Q: What does DFT (r2SCAN) give for RbRhSe2 in R-3m?
A: The effective mass of electrons in the (001) plane is 0.30 m_e and the c-axis electron effective mass is 0.58 m_e.

Task: estimate the r2SCAN+rVV10 result for K2NaScAs2 in Ibam.
Answer: c-axis electron effective mass 1.2 m_e, conduction-band effective mass along b 1.6 m_e and electron effective mass along [100] 2.3 m_e